Task: estimate the PBEsol result for SrPbHfTiO6 (Pmmm, no. 47).
Answer: mean nearest-neighbour (NN) distance of lead for a coordination number of 12 2.846 Å